Task: estimate the r2SCAN on r2SCAN+rVV10 geometries result for a C atom (in a molecule with no bond to the surface; bonded to H, 2 C and Ru; C-C 1.41 to 1.42 Å, C-Ru 2.21 Å; one of 6 alike) of intact adsorbed (benzene)(1,3-cyclohexadiene)ruthenium on hydroxylated α-Al2O3(0001), with 15.3 bridging OH per nm² (coverage 0.73 per nm²).
Answer: initial-state Bader charge of C (no core hole) -0.11 e, final-state partial charge on C from Bader analysis, including the charge of the core hole -1.25 e, ΔN_Bader of the adsorbate (core-hole state minus ground state, overestimates charge transfer) 0.05 and spread of the C 1s initial-state shifts across like atoms (highest minus lowest) 0.20 eV

Q: What does r2SCAN give for the N_i–N_i center in 4H-SiC (4H structure, charge state -2, at the carbon site coordinated by 4 silicon atoms at 1.88 to 1.90 Å)?
A: The Bader partial charge q on one carbon atom lying 0.9 Å from the defect center is -0.59 e, the Bader partial charge q on one silicon atom lying 1.4 Å from the defect center is 2.86 e, the Bader partial charge q on one silicon atom lying 2.3 Å from the defect center is 2.73 e, the Bader partial charge q on one silicon atom lying 2.4 Å from the defect center is 2.73 e, the Bader partial charge q on one carbon atom lying 2.5 Å from the defect center is -2.71 e and the Bader partial charge q on one carbon atom lying 2.6 Å from the defect center is -2.71 e.

Q: What does r2SCAN on r2SCAN+rVV10 geometries give for a C atom (bonded to 3 H and Al; C-Al 1.93 Å) of intact adsorbed AlMe2Cl on non-crystalline HfO2 carrying 6.7 fluorine atoms per nm² of surface (at a coverage of 0.84/nm²) (remark: one small patch, and a learned potential made the glass; the surface is metastable, as it has a lower form)?
A: The initial-state Bader charge of C (no core hole) is -0.73 e, the final-state partial charge on C from Bader analysis, including the charge of the core hole is -1.39 e and the ΔN_Bader of the adsorbate (core-hole state minus ground state, overestimates charge transfer) is 0.10.

Q: What does r2SCAN on r2SCAN+rVV10 geometries give for a C atom (in a molecule with no bond to the surface; bonded to 3 H and O; one of 3 alike) of intact adsorbed B(OMe)3 on α-cristobalite SiO2(101) surface with 4.9 single silanol groups per nm² (at a coverage of 0.61/nm²)?
A: The initial-state Bader charge of C (no core hole) is 0.45 e, the final-state partial charge on C from Bader analysis, including the charge of the core hole is -0.57 e, the ΔN_Bader of the adsorbate (core-hole state minus ground state, overestimates charge transfer) is 0.06 and the spread of the C 1s initial-state shifts across like atoms (highest minus lowest) is 0.28 eV.